## calcium mercury iodide (CaHgI₂) (space group R-3m)
DFT-r2SCAN results
remark: doubtful: it relaxed to a cell whose proportions differ from the given one's by over 8%
volume: 43.4 Å³ per atom

## HfTi$_{2}$Ru$_{2}$NiGa$_{2}$Al (space group No. 38)
DFT-PBEsol results
volume: 14.9 Å³ per atom